First-principles data

r2SCAN ΔSCF predicts that the Be_Ga–V_As pair in zinc-blende GaAs (charge 0, atom: Be with 3 As at 2.21 Å, part of the defect) (remark: such values missed their lab check, which had only other elements; one k-point can split like atoms by about 0.3 eV; functionals differ on Be's initial-state shifts) has an initial-state component of the Be 1s XPS chemical shift, referenced to beryllium substituting for gallium in the -1 charge state of 0.54 eV and a final-state contribution to the Be 1s core-level shift relative to Be on the Ga site in charge state -1 of 0.19 eV.